Simulation summary

crystal & symmetry & system & method & remark & result \\
\hline
Li$_2$PbGeS$_3$Se & Cmm2, orthorhombic & Cm ordered phase, 44% dissimilar pairs & WC & - & directionally averaged hole effective mass (harmonic mean) 0.997 mₑ \\
BeCuGaSe$_3$ & Cc, monoclinic & - & GGA-PBEsol & doubtful & directionally averaged hole effective mass (harmonic mean) 0.314 mₑ \\
K2CdSnI6 & R3 & +2% biaxial strain in the (0001) plane & MGGAC & - & directionally averaged hole effective mass (harmonic mean) 0.860 mₑ \\
KSnAs & P6$_3$mc, hexagonal & (10$\bar{1}$0) biaxial strain, ε = -1% & SCAN & - & directionally averaged hole effective mass (harmonic mean) 0.330 mₑ; energy relative to the unstrained structure 1.235 meV/atom; mean biaxial stress (tension positive) -0.600 GPa \\
Na$_2$TlInCl$_4$ & Imma, orthorhombic & in the unit cell of Na$_2$TlInBr$_4$ & DFT-LDA & - & directionally averaged hole effective mass (harmonic mean) 2.557 mₑ \\
SrCa$_2$Tl$_4$O$_9$ & R32, rhombohedral & - & r²SCAN & doubtful & directionally averaged hole effective mass (harmonic mean) 1.672 mₑ \\
Mg$_3$CdZn$_2$S$_6$ & Cm, monoclinic & - & r²SCAN & - & directionally averaged hole effective mass (harmonic mean) 0.713 mₑ \\
Cs$_4$Sr$_2$Cl$_4$IBr$_3$ & Amm2, orthorhombic & - & rSCAN & doubtful & directionally averaged hole effective mass (harmonic mean) 2.235 mₑ \\
Al2Te3 & Imm2 & - & AM05 & - & directionally averaged hole effective mass (harmonic mean) 0.699 mₑ \\
gallium niobate (GaNbO$_4$) & C2/m, monoclinic & +1.5% strain applied along the [100] axis & GGA-PBEsol & doubtful & directionally averaged hole effective mass (harmonic mean) 2.513 mₑ \\
PZT 75/25 (Pb$_4$Zr$_3$TiO$_{12}$) & P4/mmm, tetragonal & at a pressure of 2 GPa & r²SCAN & - & directionally averaged hole effective mass (harmonic mean) 0.496 mₑ \\
AsGaO$_3$ & P4mm, tetragonal & - & r2SCAN+D3(BJ) & - & directionally averaged hole effective mass (harmonic mean) 1.000 mₑ \\